Simulation summary

Si0.5Ge0.5(100)-(2×1) with one H on each dimer atom, then H replaced by Cl at 1.6 per nm², recoil ejection of SiCl from the surface, one run with SiCl recoiling as a unit at an initial 8.05 eV along the outward normal, bound to the surface by 3 Si–Ge bonds, its Si starting 1.94 Å below the uppermost atom, 1.22 nm² supercell at 0 K by r²SCAN molecular dynamics => maximum slab-atom displacement d_max as the SiCl clears the surface 1.12 Å
initially bare β-Si3N4(10-10), then modified (2 N replaced by 3 O: 3.0 per nm²), recoil ejection of SiO3 from the surface, kick along the outward normal to the group SiO3 as a whole with ligands that it shared with its neighbours, which has 1 Si-N and 3 O-Si bonds to the surface and whose Si lies 1.04 Å below the highest atom, 1.32 nm² cell at 0 K, one trajectory after a recoil of 27.13 eV by r²SCAN molecular dynamics => maximum slab-atom displacement d_max as the SiO3 clears the surface 0.87 Å
bare p(2×2) buckled-dimer (100) surface of germanium modified by adding 9.4 chlorine atoms per square nanometer, recoil ejection of GeCl3 from the surface, single trajectory, recoil energy 2.729 eV, whole GeCl3 group kicked along the outward surface normal, 1 Ge–Ge bond to the surface, group's Ge atom 1.39 Å below the topmost atom, 1.28 nm² cell, 0 K by r²SCAN molecular dynamics (remark: may be off, as the trajectory didn't conserve energy well) => maximum slab-atom displacement d_max as the GeCl3 clears the surface 0.62 Å
rearranged form of bare monoclinic HfO2(001), then modified (O replaced by 2 Cl: 5.7 per nm²), recoil ejection of HfCl4 from the surface, kick along the outward normal to the group HfCl4 as a whole with ligands that it shared with its neighbours, which has 2 Hf-O and 3 Cl-Hf bonds to the surface and whose Hf lies 2.26 Å below the highest atom, 1.06 nm² cell at 0 K, one trajectory after a recoil of 6.713 eV by r²SCAN molecular dynamics (remark: may be off, as the trajectory didn't conserve energy well) => maximum slab-atom displacement d_max as the HfCl4 clears the surface 2.47 Å